Simulation summary

[HSE06] Cu3Au-type Pt3In, W substituting for In, substitution level 1/8: density of electronic states g(E) within roughly 0.4 eV on either side of the Fermi level = 0.455 states/eV per atom
[HSE12] Sr2SbBr(1 0 1) surface (I41/amd), 5.8 Å slab (remark: doubtful: it includes the strain energy of another functional's geometry): γ_surf = 0.36 J/m^2
[HSE06] In2Al5GaSb2As6 (Fmm2): energy of mixing ΔE_mix (reference states: InAl3SbAs3 and InGa3SbAs3, both in space group Pmm2) = -2.507 meV atom⁻¹
[r2SCAN] KZrTe2, (11-20) film, about 8 Å thick (on the ordered crystal's own axes): electron work function = 3.33 eV
[PBEsol] PtAg(0 1 0) surface (Pmmn), 7.1 Å slab: electron work function = 5.22 eV
[r2SCAN+D3(BJ)] W2S3Se (P2/m): mean bond length at the Se site for 3-fold coordination = 2.527 Å
[LDA] BeCd3S4(1 0 0) surface (I-42m), 5.6 Å slab: IP = 5.92 eV
[vdW-DF-cx] MnPtCuAl (F-43m), (110) surface, 6.4 Å film: density of electronic states g(E) within roughly 0.2 eV on either side of the Fermi level = 0.455 states/eV per atom, spin polarisation of the electronic states near the Fermi level = -9.54 %, highest spin moment of any atom = 3.942 Bohr magnetons
[PBEsol] Rb2ReBr6(1 1 0) surface (Fm-3m), 11.1 Å slab (remark: not the ground state): CBM depth below vacuum = 4.77 eV
[BLYP] AgBiF4 (I41md), (110) surface, 10.8 Å film: CBM depth below vacuum = 3.59 eV
[LDA] Pb2PdCl6 (P21/c): calculated largest E_g near the Fermi energy = 1.425 eV, calculated HOMO-LUMO energy gap ΔE_HL = 1.425 eV
[MS0] CaPtAl(1 0 0) surface (P4/nmm), 4.2 Å slab (remark: doubtful: it includes the strain energy of another functional's geometry): γ_surf = 1.06 J/m^2
[r2SCAN] HfCo6Ge4Si2 (P312), Pb substituting for Ge (site 1 of 3), 1 in 12 (remark: doubtful: the cells may differ in a second way, such as a distortion that only some of them made, so their differences needn't come from the stated change): density of electronic states g(E) within roughly 0.4 eV on either side of the Fermi level = 0.544 states/eV per atom
[HISS] MoCu4 (I4/mmm), (110) surface, 7.2 Å film: density of electronic states g(E) within roughly 0.2 eV on either side of the Fermi level = 0.445 states/eV per atom
[r2SCAN] Zr3N2 (R-3c), neutral N interstitial, 30-atom cell: density of electronic states g(E) within roughly 0.4 eV on either side of the Fermi level = 0.387 states/eV per atom
[r2SCAN] TaO2F (Imma): volume = 15.2 Å³/atom